Simulation summary

Formula; Space group; Case; Theory; Remark; Result
reaction cyclo[C(CH(CH)(CH2))CCHC(CH3)(O)CCH]* → CH3C(O)CCHC(CCH)CH(CH)CH2* on Ru(10-15); -; -; optB88-vdW//rev-vdW-DF2; the same calculation in rev-vdW-DF2 missed its lab check; activation barrier from the adsorbed reactant 1.03 eV
InGaZnO4; P2/m; Sn-O pair (Sn_Ga–O_i), Ga and Zn ordered in rows, charge 0, spin 1/2, about C1 symmetry, nucleus: O with 1 Ga at 1.96 Å and 3 In at 2.14 to 2.32 Å, 2.38 Å from the atom with the most spin; PBEsol on HSE06 geometries; this charge is never the stable one; "isotropic ¹⁷O hyperfine coupling a -27.4 MHz; axial ¹⁷O hyperfine coupling b (A∥ = a + 2b) -19.0 MHz; quadrupole coupling eQVzz/h of ¹⁷O -1.69 MHz; net spin on the atom (in its Voronoi cell) 0.117 electrons"
gaseous TiCl(NH2)2; -; name: diamidochlorotitanium; CCSD(T)//ωB97X-D3(BJ); "not checked against measurements; a large triples correction"; vertical ionization energy 7.30 eV
stack of two antiparallel PtSe2 monolayers slipping from the AbC AcB to the AbC BaC stacking sequence; -; biaxially strained by -2%, stacking written from the bottom layer up, anion sites capitalized; r2SCAN+rVV10; not checked against measurements; "peak interlayer shear stress 461 MPa; 2D elastic constant C11 of one layer 85.6 N/m; 2D elastic constant C12 of one layer 25.9 N/m"
clean (100)-oriented TiN surface; -; "reaction [C6H18NSi2]* + MoO2Cl2 → Cl* + [C6H18NSi2]MoO2Cl* at a full inhibitor layer of hexamethyldisilazane (bound by SiMe3(NHSiMe3) → Si2C6H18N* + ½ H2; 1.7 per nm²), 10 Pa gas pressure, 1.78 nm² cell"; transition-state theory on optB88-vdW//r2SCAN+rVV10; "not checked against measurements; a lower path may exist; from a constrained structure, not a true saddle; its electronic state is in doubt; the top may be a constrained point on the way into the layer; with estimated vibrations"; "Arrhenius activation energy of the reaction from the adsorbed state (400 °C) 2.98 eV; log10 of the rate constant of the reaction from the adsorbed state in s⁻¹ (400 °C) -8.8; log10 of the reaction probability per collision (400 °C) -3.8"
the aqueous cleavage of the Ge-Si bond of Ge(SiH3)(OH)2-SiH3 (a cluster model of SiGe) by water (helped by ethylenediamine); -; 3 further explicit waters, etchant at 1 mol/L, associative path; PBE0-D3(BJ)/SMD//B3LYP-D4; "this method missed its lab check; the change with temperature is unreliable; ωB97M-V's barriers for Ge and SiGe are far above those from measured etch rates"; log10 of the Eyring rate per bond in s⁻¹ (80 °C, 1 mol/L of etchant) -1.9
amorphous Al2O3 with 7.2 OH per nm²; -; "surface O atom (bonded to 3 Al; 3.3 Å below the adsorbate-free surface's top heavy atom) beside reacted Ta(NMe2)5 (turned into C10H31N5Ta (with H from the slab, on O)), coverage 0.45 per nm²"; PBEsol ΔSCF on r2SCAN+rVV10 geometries; "its lab check passed, but had no case like this; one small patch, and a learned potential made the glass; the surface is metastable, as it has a lower form; other products may be lower"; "core-level O 1s binding energy (from the vacuum level of the adsorbate-free surface, calibrated to one measured line) 536.61 eV; core-level O 1s binding-energy shift (relative to the substrate's own line) 0.57 eV"
the aqueous conversion of [VO(OH)3(H2O)]⁻ (distorted trigonal bipyramidal, doublet) to [VO(OH)3]⁻ (tetrahedral, doublet); -; balanced by liquid water; ωB97M-V/SMD//B3LYP-D4 with no outer waters; not checked against measurements; standard Gibbs energy change at 25 °C 9.8 kJ/mol
amorphous In-Ga-Zn oxide (In:Ga:Zn = 5:1:6); -; "O atom (bonded to 1 Ga and 3 Zn; to 1 Ga and 2 Zn without the defect; 3.95 Å from the defect) at interstitial H (charge -1; as a hydroxyl; nearest metals Zn at 2.4 Å, Zn at 2.5 Å, Zn at 2.5 Å, Ga at 2.7 Å and In at 2.8 Å)"; DFT-r2SCAN; "not checked against measurements; a learned potential made the glass; it may ionize in a larger cell; metals trap two of the electrons, and in HSE06 such forms are almost never as stable as charge +1; includes a lasting rearrangement of the glass; without the cell's charged background, about 0.2 eV higher per unit of positive charge; with the core hole its sign may differ"; "initial-state O 1s binding-energy shift (relative to its element's mean in the defect-free film) 0.29 eV; initial-state O 1s binding-energy shift (relative to the same atom without the defect) 0.49 eV"
a-Ga2O3; -; "O atom (neighbours Ga at 1.90 Å (which has 4 O), Ga at 1.93 Å (4 O), Ga at 1.99 Å (4 O); 2.31 Å from the defect) at an O vacancy holding one H (charge +1; as H on metal; the missing O was bonded to 3 Ga; nearest metals Ga at 1.7 Å, Ga at 2.0 Å, Ga at 2.0 Å, Ga at 2.9 Å and Ga at 3.1 Å)"; HSE06 on r2SCAN geometries; "such values missed their lab check; a learned potential made the glass; the sign means little, as η is near 1"; "quadrupole coupling C_Q of ¹⁷O 4.37 MHz; field-gradient asymmetry η 0.98"
C6H6* on Ir(111); -; -; detailed balance with unit sticking on r2SCAN+rVV10//rev-vdW-DF2; the same calculation in rev-vdW-DF2 missed its lab check on binding energies; "log10 of the desorption rate constant in s⁻¹ (200 °C) -10.8; log10 of the desorption rate constant in s⁻¹ (300 °C) -5.8; log10 of the desorption rate constant in s⁻¹ (400 °C) -2.3"
Mg at the Cu Σ3 (111)[1-10] symmetric tilt GB (fcc); -; areal solute density 1/0.66 nm⁻²; DFT-r2SCAN; only its sign was checked against measurements; "Rice-Wang change in the work of separation per solute atom (negative if embrittling) (solute at its most stable site on either fracture surface) -0.60 eV; change in the work of separation per area (solute at its most stable site on either fracture surface) -0.14 J/m²"